Computed values

| Crystal | Symmetry | Method | Result |
|---|---|---|---|
| monoclinic zirconium monosulfide | C2/m | r2SCAN meta-GGA | bulk modulus 109 GPa |
| orthorhombic CsLa$_{2}$CuSe$_{4}$ | Cmcm | r²SCAN+rVV10 | formation energy -1.8 eV/atom |